First-principles data

hexagonal NbRhGe (P6̄m2, no. 187) by r²SCAN → absorptive part of the interband relative permittivity at 0.5 eV 44, absorptive part of the interband relative permittivity at 0.75 eV 29, absorptive part of the interband relative permittivity at 1 eV 26, absorptive part of the interband relative permittivity at 1.25 eV 32, absorptive part of the interband relative permittivity at 1.5 eV 34, absorptive part of the interband relative permittivity at 2 eV 25
Sc5GeSe5 (C2/m) by r²SCAN → absorptive part of the interband relative permittivity at 0.5 eV 3.0, absorptive part of the interband relative permittivity at 0.75 eV 3.8, absorptive part of the interband relative permittivity at 1 eV 2.1, absorptive part of the interband relative permittivity at 1.25 eV 3.6, absorptive part of the interband relative permittivity at 1.5 eV 6.2, absorptive part of the interband relative permittivity at 2 eV 7.1
orthorhombic Ta₁₂Sn₃As (Pmmm, no. 47) by r²SCAN → absorptive part of the interband relative permittivity at 0.5 eV 62, absorptive part of the interband relative permittivity at 0.75 eV 43, absorptive part of the interband relative permittivity at 1 eV 29, absorptive part of the interband relative permittivity at 1.25 eV 26, absorptive part of the interband relative permittivity at 1.5 eV 30, absorptive part of the interband relative permittivity at 2 eV 28
monoclinic Ca₃Ir₂B (C2/c, no. 15) by r²SCAN → absorptive part of the interband relative permittivity at 0.5 eV 45, absorptive part of the interband relative permittivity at 0.75 eV 27, absorptive part of the interband relative permittivity at 1 eV 19, absorptive part of the interband relative permittivity at 1.25 eV 18, absorptive part of the interband relative permittivity at 1.5 eV 17, absorptive part of the interband relative permittivity at 2 eV 8.6
cubic Ba₂AgIrO₆ (Fm3̄m, no. 225) by r²SCAN → absorptive part of the interband relative permittivity at 0.5 eV 14, absorptive part of the interband relative permittivity at 0.75 eV 6.9, absorptive part of the interband relative permittivity at 1 eV 3.5, absorptive part of the interband relative permittivity at 1.25 eV 2.6, absorptive part of the interband relative permittivity at 1.5 eV 1.8, absorptive part of the interband relative permittivity at 2 eV 3.7
Ti5VPd4 (P4/mmm) by r²SCAN → absorptive part of the interband relative permittivity at 3 eV 15, absorptive part of the interband relative permittivity at 5 eV 10
tetragonal SrY₄Ag₅ (P4/mmm, no. 123) by r²SCAN → absorptive part of the interband relative permittivity at 3 eV 6.2, absorptive part of the interband relative permittivity at 5 eV 4.9
rhombohedral CoNi₃Cu (R3m, no. 160) by r²SCAN → absorptive part of the interband relative permittivity at 0.5 eV 75, absorptive part of the interband relative permittivity at 0.75 eV 45, absorptive part of the interband relative permittivity at 1 eV 31, absorptive part of the interband relative permittivity at 1.25 eV 28, absorptive part of the interband relative permittivity at 1.5 eV 25, absorptive part of the interband relative permittivity at 2 eV 19
Sc5HfPd6 (Immm) by r²SCAN → absorptive part of the interband relative permittivity at 3 eV 4.4, absorptive part of the interband relative permittivity at 5 eV 14
LaAlSi (I41md) by r²SCAN → absorptive part of the interband relative permittivity at 0.5 eV 82, absorptive part of the interband relative permittivity at 0.75 eV 45, absorptive part of the interband relative permittivity at 1 eV 30, absorptive part of the interband relative permittivity at 1.25 eV 29, absorptive part of the interband relative permittivity at 1.5 eV 24, absorptive part of the interband relative permittivity at 2 eV 14
tetragonal SrLa₈Co₄ (I4/m, no. 87) by r²SCAN → absorptive part of the interband relative permittivity at 3 eV 13, absorptive part of the interband relative permittivity at 5 eV 3.7
orthorhombic MgRhPt₂ (Cmmm, no. 65) by r²SCAN → absorptive part of the interband relative permittivity at 0.5 eV 85, absorptive part of the interband relative permittivity at 0.75 eV 51, absorptive part of the interband relative permittivity at 1 eV 43, absorptive part of the interband relative permittivity at 1.25 eV 30, absorptive part of the interband relative permittivity at 1.5 eV 23, absorptive part of the interband relative permittivity at 2 eV 16
orthorhombic BaPd₂Si₂ (Cmcm, no. 63) by r²SCAN → absorptive part of the interband relative permittivity at 0.5 eV 21, absorptive part of the interband relative permittivity at 0.75 eV 16, absorptive part of the interband relative permittivity at 1 eV 12, absorptive part of the interband relative permittivity at 1.25 eV 11, absorptive part of the interband relative permittivity at 1.5 eV 21, absorptive part of the interband relative permittivity at 2 eV 17
Au7GaSn2Sb2 (I4/mmm) by r²SCAN → absorptive part of the interband relative permittivity at 3 eV 9.5, absorptive part of the interband relative permittivity at 5 eV 4.4
LaNi2Zn9 (I41/amd) by r²SCAN → absorptive part of the interband relative permittivity at 3 eV 13, absorptive part of the interband relative permittivity at 5 eV 6.8
tetragonal BaAg₃In₄ (P4/mmm, no. 123) by r²SCAN → absorptive part of the interband relative permittivity at 3 eV 8.9, absorptive part of the interband relative permittivity at 5 eV 3.2
rhombohedral Au₃Zn₄ (R3̄m, no. 166) by r²SCAN → absorptive part of the interband relative permittivity at 3 eV 11, absorptive part of the interband relative permittivity at 5 eV 4.2
Pd7Bi2 (P42/mnm) by r²SCAN → absorptive part of the interband relative permittivity at 0.5 eV 107, absorptive part of the interband relative permittivity at 0.75 eV 68, absorptive part of the interband relative permittivity at 1 eV 42, absorptive part of the interband relative permittivity at 1.25 eV 33, absorptive part of the interband relative permittivity at 1.5 eV 28, absorptive part of the interband relative permittivity at 2 eV 20
monoclinic WRh₄Ir₂ (C2/m, no. 12) by r²SCAN → absorptive part of the interband relative permittivity at 3 eV 24, absorptive part of the interband relative permittivity at 5 eV 6.6
TiTaTe4 (C2/m) by r2SCAN+rVV10 → absorptive part of the interband relative permittivity at 0.5 eV 30, absorptive part of the interband relative permittivity at 0.75 eV 20, absorptive part of the interband relative permittivity at 1 eV 18, absorptive part of the interband relative permittivity at 1.25 eV 12, absorptive part of the interband relative permittivity at 1.5 eV 10, absorptive part of the interband relative permittivity at 2 eV 6.0
orthorhombic ScRuAl₄ (Pmma, no. 51) by r²SCAN → absorptive part of the interband relative permittivity at 0.5 eV 22, absorptive part of the interband relative permittivity at 0.75 eV 22, absorptive part of the interband relative permittivity at 1 eV 24, absorptive part of the interband relative permittivity at 1.25 eV 32, absorptive part of the interband relative permittivity at 1.5 eV 33, absorptive part of the interband relative permittivity at 2 eV 22
monoclinic SrIn₄ (C2/m, no. 12) by r²SCAN → absorptive part of the interband relative permittivity at 3 eV 15, absorptive part of the interband relative permittivity at 5 eV 2.7
hexagonal Pt₂Zn₃Sn₂ (P6₃/mmc, no. 194) by r²SCAN → absorptive part of the interband relative permittivity at 0.5 eV 74, absorptive part of the interband relative permittivity at 0.75 eV 39, absorptive part of the interband relative permittivity at 1 eV 19, absorptive part of the interband relative permittivity at 1.25 eV 14, absorptive part of the interband relative permittivity at 1.5 eV 15, absorptive part of the interband relative permittivity at 2 eV 19
Ru3Rh (Pmm2) by r²SCAN → absorptive part of the interband relative permittivity at 0.5 eV 115, absorptive part of the interband relative permittivity at 0.75 eV 66, absorptive part of the interband relative permittivity at 1 eV 55, absorptive part of the interband relative permittivity at 1.25 eV 48, absorptive part of the interband relative permittivity at 1.5 eV 50, absorptive part of the interband relative permittivity at 2 eV 56